PBEsol+D3(BJ) run on ZnMgSSe in #9 (remark: doubtful: it includes the strain energy of another functional's geometry) finished: formation energy per atom = -1.02 eV per atom
LAK run on InY2P in #166 finished: formation energy per atom = -1.13 eV per atom
HSE06 run on Zn2Ga2Sn2Bi5Sb in C2 finished: formation energy per atom = 0.00 eV per atom
r²SCAN-L run on TaHf3CN3 in #25 finished: formation energy per atom = -1.54 eV per atom
GGA-PBEsol run on AlV in #51 finished: formation energy per atom = -0.20 eV per atom
PET-OMat-S (machine-learned potential) run on LiNaLa2Sr2S2Se4 in #38 finished: formation energy per atom = -1.79 eV per atom
r²SCAN+D3(BJ)+SOC run on MoNbZr2C3 in #160 finished: formation energy per atom = -0.62 eV per atom
LDA run on Al2PtIr in #225 finished: formation energy per atom = -0.90 eV per atom
GGA-PBEsol run on RuSi2 in #123 finished: formation energy per atom = -0.49 eV per atom; vs experiment: RuSi2 (phase not stated): formation enthalpy -16 kcal/mol (298 K)
r²SCAN+D3(BJ)-ATM run on AlGa4In2P7 in #44 (remark: doubtful: it includes the strain energy of another functional's geometry) finished: formation energy per atom = -0.49 eV per atom
HSE06 run on Na2Sb2STe2Se in #1 finished: formation energy per atom = -0.59 eV per atom
HSE06 run on CaBa3 in #225 finished: formation energy per atom = 0.03 eV per atom
OFR2 run on In2GaP2As in C2 (remark: doubtful: it includes the strain energy of another functional's geometry) finished: formation energy per atom = -0.34 eV per atom
PET-MAD-S 1.6 (machine-learned potential) run on ZrKCsF6 in #149 finished: formation energy per atom = -3.68 eV per atom
optB88-vdW run on CoRuY4 in #97 finished: formation energy per atom = -0.26 eV per atom
GGA-PBEsol run on ZnRh3Ag2 in #123 finished: formation energy per atom = 0.15 eV per atom
LDA run on Bi3O4Br in #123 finished: formation energy per atom = -1.48 eV per atom
TM run on Y6Si3Te2S in #12 finished: formation energy per atom = -1.24 eV per atom
TM run on AuAgSr2O4 in #12 finished: formation energy per atom = -1.55 eV per atom
vdW-DF-cx run on BiSn2SbSe5 in #160 finished: formation energy per atom = -0.37 eV per atom
r²SCAN run on AlGa2Mo in #139 finished: formation energy per atom = -0.13 eV per atom
vdW-DF3-opt2 run on SnHgAg2S3Te in #8 (remark: doubtful: it includes the strain energy of another functional's geometry) finished: formation energy per atom = -0.22 eV per atom
AM05 run on PdPt2Y in #123 finished: formation energy per atom = -0.96 eV per atom
r²SCAN run on Zn3SrO4 in #221 finished: formation energy per atom = -1.59 eV per atom